Computed values

α-cristobalite SiO2(101) with 4.9 F per nm², ligand transfer F* + AlCl2(CH3) → Cl* + AlFCl(CH3), which hands Cl to a top Si atom (originally bonded to 3 O and 1 F), 1.63 nm² cell
functional: r2SCAN+rVV10
length of the newly formed Cl-Si bond in the product: 2.01 Å